DFT results

Calculations on SrC6 (space group R-3m, no. 166) with PET-OMat-S (machine-learned potential) yield a bulk modulus K of 163 GPa.